Formula; Space group; Case; Method; Remark; Result
orthorhombic Hf2ZrNbO8; Pmm2; -; WC; -; atomic volume 11 Å³ per atom
orthorhombic MgZnCl4; Cmmm; -; SevenNet-0 (machine-learned potential); -; lowest q = 0 optical phonon frequency ν_opt (minus sign if imaginary) 28.46 cm^-1
trigonal GaAlBN3; P3m1; -; PET-MAD-S 1.6 (machine-learned potential); without LO-TO splitting; highest-frequency Γ mode without LO–TO splitting 1112 cm^-1
cubic MgZnIr4O8; F-43m; -; SevenNet-0+D3(BJ) (machine-learned potential); without LO-TO splitting; highest-frequency Γ mode without LO–TO splitting 535 cm^-1
LiTaRu2; Fm-3m; on the lattice of LiWRu2; MACE-MPA-0 (machine-learned potential); -; compression modulus 218 GPa
monoclinic PbCdSn2S4; C2/m; -; GLLB-SC; -; effective mass of electrons 0.30 m_0
cubic Sr2ZrSnO6; Fm-3m; on the lattice of Ba2ZrSnO6; PBEsol; -; "average nearest-neighbour interatomic distance 2.243 Å; mean bond length between the Sr site and its 12 nearest neighbours 2.935 Å"
hexagonal BN; P63/mmc; -; GLLB-SC; -; effective mass of electrons 0.72 m_0
In2GaSb3; P3m1; -2% uniaxial strain along [0001]; PBE; -; atomic volume 34 Å³ per atom
InGa2AlSb4; R3m; +3% uniaxial strain along [0001]; SevenNet-0 (machine-learned potential); -; "strain energy 3.886 meV atom⁻¹; stress along the uniaxial loading direction (positive for tension) 1.313 GPa"
rock-salt CaSe; Fm-3m; at 0.5 GPa; PW91; -; atomic volume 26 Å³ per atom
Mg2Cd3Zn3O8; P3m1; +1.2% biaxial strain in the (11-20) plane; PBEsol; doubtful: the gap is so narrow that the bands may be inverted; hole conductivity effective mass (directional harmonic mean) 0.514 m_0
monoclinic CuAl7; C2/m; at 3 GPa; EAM (force field); -; atomic volume 16 Å³ per atom
trigonal GaInN2; P3m1; -; PET-OMAD-S (machine-learned potential); -; atomic volume 13 Å³ per atom
Ca2Ni12As4P3; P-6; -; PBE; -; largest local magnetic moment (spin contribution) 0.000 μ_B
CoNiSi4; P4/mmm; +2% biaxial strain in the (001) plane, other dimensions held; PBEsol; -; "density of states within about 0.2 eV of the Fermi energy 0.195 states/eV per atom; mean biaxial stress (tension positive) 6.985 GPa"